Simulation summary

Crystal  Space group  Case  Method  Result
Ti3InN  Pm-3m  germanium dopant on an indium site, x_Ge = 12.5%  TM  calculated HOMO-LUMO energy gap ΔEHL 0.000 eV
SiO2  P2_12_12_1  platinum dopant on a silicon site (site 1 of 2), x_Pt = 12.5%  DD-PBE0  calculated HOMO-LUMO energy gap ΔEHL 4.912 eV; total spin magnetic moment of the cell 2 μB; maximum atom-resolved spin moment 0.949 μB
Si  Ia-3  Ag substituting for Si, 1 in 64  mBEEF  calculated HOMO-LUMO energy gap ΔEHL 0.000 eV
InGa2As3  P-4m2  aluminum dopant on a gallium site (site 2 of 3), 1 of 8 replaced  DFT (PBEsol)  calculated HOMO-LUMO energy gap ΔEHL 0.092 eV
Cs2MoCl4Br2  I4/mmm  potassium dopant on a cesium site, 1 of 8 replaced  r²SCANh  calculated HOMO-LUMO energy gap ΔEHL 1.108 eV; total spin magnetic moment of the cell 8 μB; maximum atom-resolved spin moment 1.523 μB
Cd4Zn2S5Te  P3m1  Ga substituting for Zn (next to 4 S), 1 in 6  DFT-LDA  calculated HOMO-LUMO energy gap ΔEHL 0.000 eV
Zn3S2Te  R3m  Al substituting for Zn (next to 3 S and 1 Te), 1 in 12  WC  calculated HOMO-LUMO energy gap ΔEHL 0.000 eV
CdZnGeO4  Cm  N substituting for O (site 4 of 8), 12.5% N  DFT (PBEsol)  calculated HOMO-LUMO energy gap ΔEHL 0.000 eV
CdIn11Ga4As12Sb4  Cm  -  rev-vdW-DF2  calculated HOMO-LUMO energy gap ΔEHL 0.000 eV
In2AlAsSb2  Pm  -  BEEF-vdW  calculated HOMO-LUMO energy gap ΔEHL 0.058 eV
YSc6N7  Immm  C substituting for N (site 2 of 4), 7.14% C  hybrid DFT (HSE06)  calculated HOMO-LUMO energy gap ΔEHL 0.000 eV
ordered Ga0.25Al0.75As  P3m1  neutral gallium antisite on the arsenic site (site 4 of 4), supercell size: 32 atoms  RS-DDH  calculated HOMO-LUMO energy gap ΔEHL 0.000 eV
stannite-type Cu2ZnSnS4  -  platinum dopant on a copper site, 1 of 10 replaced  BLYP  calculated HOMO-LUMO energy gap ΔEHL 0.000 eV
KGaSe2  C2/c  arsenic dopant on a selenium site, 1 of 16 replaced  DD-PBE0  calculated HOMO-LUMO energy gap ΔEHL 2.125 eV; total spin magnetic moment of the cell 1 μB; maximum atom-resolved spin moment 0.369 μB
AgAlSe2O8  C2/m  tantalum dopant on a selenium site, 1 of 8 replaced  DSH  calculated HOMO-LUMO energy gap ΔEHL 3.153 eV; total spin magnetic moment of the cell 1 μB; maximum atom-resolved spin moment 0.574 μB
Hg2ZnSTe2  P3m1  Al substituting for Hg (next to 4 Te), 1 in 8  hybrid DFT (HSE06)  calculated HOMO-LUMO energy gap ΔEHL 0.000 eV
laitakarite (Bi4Se3)  R-3m  -  HSE06+D3(BJ)  calculated HOMO-LUMO energy gap ΔEHL 0.038 eV
α-Ga2O3  R-3c  Be substituting for Ga, 1 in 16  DD-r²SCANH  calculated HOMO-LUMO energy gap ΔEHL 0.000 eV; total spin magnetic moment of the cell 1 μB; maximum atom-resolved spin moment 0.238 μB
CsGdTe4  P4/nbm  neutral gadolinium self-interstitial, supercell size: 24 atoms  hybrid DFT (HSE06)  calculated HOMO-LUMO energy gap ΔEHL 0.000 eV
CdZn4Se2Te3  Cm  phosphorus dopant on a tellurium site (next to 3 Cd and 1 Zn), 1 of 9 replaced  hybrid DFT (HSE06)  calculated HOMO-LUMO energy gap ΔEHL 0.000 eV
6H-SiC  P63mc  Ru substituting for Si (site 2 of 3), 1 in 24  DFT (PBEsol)  calculated HOMO-LUMO energy gap ΔEHL 0.290 eV
LiVF6  C2/m  oxygen dopant on a fluorine site (site 2 of 2), x_O = 2.78%  hybrid DFT (HSE06)  calculated HOMO-LUMO energy gap ΔEHL 3.237 eV; total spin magnetic moment of the cell 1 μB; maximum atom-resolved spin moment 0.881 μB
MgCu2SiS4  Pmn21  W substituting for Cu, 1 in 8  RS-DDH  calculated HOMO-LUMO energy gap ΔEHL 1.260 eV; total spin magnetic moment of the cell 1 μB; maximum atom-resolved spin moment 0.544 μB
CsNO2  P3_121  germanium dopant on a nitrogen site, x_Ge = 5.56%  RS-DDH  calculated HOMO-LUMO energy gap ΔEHL 4.296 eV; total spin magnetic moment of the cell 1 μB; maximum atom-resolved spin moment 0.234 μB